First-principles data

HSE06 hybrid DFT gives Ge3 Se1 Sn2 Te4 (space group R3m, rhombohedral) a calculated band gap of 0.59 eV.
DFT (PBEsol) predicts that La1 Rh1 Sn1(101̄0) (space group P6̄2m, hexagonal) (19.3 Å film) has a calculated band gap of 0.00 eV. As measured, bulk La1 Rh1 Sn1 (ZrNiAl type, P-62m) has a band gap of 0 eV (a metal, no gap).